Crystal  Symmetry  Case  Method  Remark  Result
ligand redistribution MoOCl₄(g) + SiH₂I₂(g) → MoOCl₃I(g) + SiH₂ClI(g)  -  -  r2SCAN-D4//ωB97X-D3(BJ)  not checked against measurements  reaction enthalpy at 298 K -11.6 kJ/mol
4H-silicon carbide  P6₃mc  interstitial H complexed with Cl substituting for C, 4H, q = +1, C1 defect symmetry  PBEsol at r2SCAN's lattice  -  bond length H-Si (at the defect) 1.498 Å
monoclinic HfO2  P21/c  N on O's site, charge 0, spin 1/2, on the O site with 3 Hf at a mean 2.08 Å, about C1 symmetry, nucleus: Hf with 6 O at 2.04 to 2.23 Å and 1 N at 2.10 Å, 2.1 Å from the atom with the most spin  HSE  this charge is never the stable one  net spin on the atom (in its Voronoi cell) -0.002 electrons; net s spin on the atom (in its PAW sphere) -0.001 electrons; net d spin on the atom (in its PAW sphere) -0.005 electrons
pristine (001) facet of monoclinic-phase WO₃  -  ordered monolayer of the amine C12H27N (R-NH2 → RNH2*, R = dodecyl)  BEEF-vdW on rev-vdW-DF2 geometries  this kind of calculation missed its lab check  packing density with the lowest energy per molecule (out of 1.84 and 3.69) 1.84 molecules/nm²
WOCl₄ on clean Ir(111)  -  not dissociated, surface concentration 0.98E14 cm-2  r2SCAN+rVV10  partly dissociated, with a bond stretched by over 18%; at best metastable, as a reacted form is lower in r2SCAN+rVV10  net Bader charge on the adsorbate -0.55 e; work function change on adsorption 0.09 eV
an isolated pair of neutral Rb and Mo atoms  -  lowest electronic state found, positive if the Mo end is positive  scalar-relativistic r2SCAN  -  dipole moment (0.3 Å apart) -1.62 D; dipole moment (0.4 Å apart) 4.01 D; dipole moment (0.45 Å apart) -0.06 D; dipole moment (0.5 Å apart) -0.46 D; dipole moment (0.6 Å apart) -1.27 D; dipole moment (0.7 Å apart) -1.52 D
dissociation of adsorbed SiH₂OCH₃ into adsorbed CH₃O and SiH₂ on the Si-terminated NbSi₂(101̄2) surface  -  -  RPBE//rev-vdW-DF2  the surface itself rearranges  activation barrier from the adsorbed reactant 0.17 eV
amorphous InGaZnO4 (cooled at 3 K/ps)  -  Ga atom (bonded to 4 O at 1.80 to 1.87 Å), defect-free, quenched sample 5  r2SCAN with semicore states  such values missed their lab check; a learned potential made the glass  quadrupole coupling C_Q of ⁷¹Ga 18.4 MHz
gaseous GeH2(thf)  -  name: dihydrido(tetrahydrofuran)germanium  ωB97X-D3(BJ)  -  shortest Ge-H distance (center to ligand) 1.592 Å; longest Ge-H distance (center to ligand) 1.602 Å; Ge-O distance 2.139 Å; H-Ge-H angle 93 degrees; H-Ge-O angle 87 degrees
reaction of H₃O⁺(aq) with the SiO₂ model cluster Si(OSiH₃)₂Cl-OSiH₃ that hydrolyzes the Si–O bond  -  3 additional explicit water molecules, 1 M etchant, associative mechanism, second alternative to the lowest pathway found  r2SCAN-D4/SMD//B3LYP-D4  this method missed its lab check; probably too high, as the hydronium must stay beside the bond  Gibbs energy barrier at 25 °C (largest rise from the reactants or any minimum reached first) 125.5 kJ/mol
monoclinic zirconia  -  interstitial H complexed with Nb substituting for Zr, charge -1, C1 symmetry, local vibrational mode: the highest of 3, mainly a stretch of Nb-H  HSE06 at r2SCAN's lattice  -  harmonic wavenumber 1747 cm-1
orthorhombic Hf₀.₅Zr₀.₅O₂ sandwiched between W(001) electrodes with 6.0 additional O atoms/nm²  -  W atom (bonded to 1 H at 1.97 Å, 2 O at 2.00 to 2.60 Å and 6 W at 2.68 to 3.29 Å; bonded to the added H; in the electrode's outer plane that the polarization points towards) at H on O's site (1.1 Å outside the electrode's outer plane that the polarization points towards) in a stack  LAK ΔSCF on r2SCAN geometries  atoms' shifts narrowly missed their lab check; one small model of the interface; the stack has a lower, rebuilt form; includes a wider rearrangement of the stack  core-level W 4f7/2 binding energy (from the Fermi level, calibrated to one measured line) 31.37 eV; core-level W 4f binding-energy shift (relative to the mean line inside the electrode without the defect) 0.33 eV
the gas-phase dissociative electron attachment e⁻ + V(O)H3 → VH3 + O⁻  -  -  ωB97M-V//ωB97X-D3(BJ)  not checked against measurements; unsure, as CCSD(T) disagrees  thermochemical threshold energy at 0 K 4.33 eV
bare ruthenium(0001)  -  reaction Hf(NMe2)4 → Hf(NMe2)3* + NMe2* (Hf(NMe2)4 = tetrakis(dimethylamido)hafnium) at a full inhibitor layer of C6H6 (bound by C6H6 → C6H6*; 2.5 per nm²), 10 Pa gas pressure, 1.57 nm² cell  transition-state theory on optB88-vdW//r2SCAN+rVV10  not checked against measurements; from a constrained structure, not a true saddle; includes a rearrangement of the surface; the inhibitors move aside, over an unknown barrier; the product can fall back, so it assumes a further step that takes 1 s; with estimated vibrations  log10 of the net rate per site in s⁻¹, ignoring competing reactions (150 °C) -20.8; log10 of the net rate per site in s⁻¹, ignoring competing reactions (250 °C) -20.6; log10 of the net rate per site in s⁻¹, ignoring competing reactions (350 °C) -20.5
gaseous AsOF2  -  name: difluorooxoarsenic  binary-encounter-Bethe (BEB) theory on Hartree-Fock orbitals with an ωB97M-V threshold  not checked against measurements; its ionization threshold is unsure  peak total electron-impact ionization cross section 5.68 Å²; electron energy at the peak of the ionization cross section 106 eV
reaction AlCpCl* → AlCl* + (Cp)* on Al/Co-terminated CoAl(110)  -  -  r2SCAN+rVV10//rev-vdW-DF2  this method puts whole depositions too far uphill; the slab's lower magnetic state isn't used  reaction energy (each species adsorbed separately) 0.28 eV